Calculated properties

Compound, Space group, Theory, Imaginary part of the interband dielectric function at 0.5 eV, Imaginary part of the interband dielectric function at 0.75 eV, Imaginary part of the interband dielectric function at 1 eV, Imaginary part of the interband dielectric function at 1.25 eV, Imaginary part of the interband dielectric function at 1.5 eV, Imaginary part of the interband dielectric function at 2 eV
Ca5Cu3, "P4/mmm, tetragonal", DFT-r2SCAN, 38, 20, 16, 13, 10, 5.3